elementary step CH2CHCC* + * → CHCHCC* + H* on Rh(100)
functional: harmonic transition-state theory on optB88-vdW//rev-vdW-DF2
remark: the same calculation in rev-vdW-DF2 missed its lab check on barriers
log10 of the forward rate constant in s⁻¹ (200 °C): 9.1
log10 of the forward rate constant in s⁻¹ (300 °C): 9.8
log10 of the forward rate constant in s⁻¹ (400 °C): 10.3
log10 of the backward rate constant in s⁻¹ (300 °C, per site at unit coverages): 8.5

CHC(O)CHC(O)O* + O* → CC(O)CHC(O)O* + OH* on Pt(111)
functional: r²SCAN+rVV10//rev-vdW-DF2
remark: not checked against measurements
reaction energy (each species adsorbed separately): 0.08 eV

antipolar orthorhombic (Pbca) Hf0.5Zr0.5O2 with Gd on 6.25% of the cation sites and compensating vacancies on 1.56% of the O sites, clamped to the polar phase's (001) plane at +2% biaxial strain, in its own lowest orientation, one quasi-random Hf15Zr15Gd2O63 cell
functional: DFT-PBEsol
remark: not checked against measurements
shortest edge of the pseudocubic cell: 4.951 Å
middle edge of the pseudocubic cell: 5.154 Å
longest edge of the pseudocubic cell: 5.364 Å

aqueous-phase [TaOF2(OH)2(H2O)]−, octahedral, singlet
functional: B3LYP-D4/C-PCM with 12 explicit outer waters
mean bond length from Ta to F: 1.994 Å
mean bond length from Ta to oxo: 1.792 Å
mean bond length from Ta to hydroxide: 1.990 Å
mean bond length from Ta to water: 2.321 Å
number of hydrogen bonds donated to the outer waters: 4
number of hydrogen bonds accepted from the outer waters: 6

(CH3)2NNH2* → N(CH3)2* + NH2* on C6H6-precovered Mo(110) (1.7 C6H6/nm²), 1.75 nm² cell
functional: r²SCAN+rVV10//rev-vdW-DF2
remark: the same calculation in rev-vdW-DF2 missed its lab check on clean surfaces' barriers
activation barrier from the adsorbed reactant: 0.32 eV

first transition state in the aqueous oxidation of the Si-H bond of Si(SiH3)F2-H (a cluster model of silicon) by H2O2 with F⁻, 3 further explicit waters, etchant at 1 mol/L, its parts already together, multistep oxidation; at this point: Si-O forms and H transfer
functional: B3LYP-D4/C-PCM
Si-H distance (bond to the leaving group): 1.472 Å
magnitude of the imaginary frequency: 61 cm-1
Si-O distance (forming bond): 2.260 Å
angle between the forming bond and the bond to the leaving group: 75 degrees

bare Cu(111), band of the skeletal bend at C bonded to Mo and O (mixed with the skeletal bend at Mo bonded to five C and four Cu; the highest in wavenumber of 3 such; 3 modes per cell) at the reacting site after the step Mo(CO)6 → Mo(CO)5* + CO*, 0.9 nm² cell
functional: r²SCAN+rVV10
remark: not checked against measurements; the product may have lower forms
infrared intensity (per cell, field normal to the surface): 59 km/mol

polar orthorhombic hafnium oxide (No. 29), H_{i}–Sc_{Hf} center, in its lowest form at each charge
functional: DD-r²SCAN
remark: not checked against measurements
relaxation volume (charge 0): 1.6 Å³
slope of the formation energy with tensile biaxial strain in the (001) plane (charge 0): -17 meV/%
slope of the formation energy with tensile strain under uniaxial stress along [100] (charge 0): -5 meV/%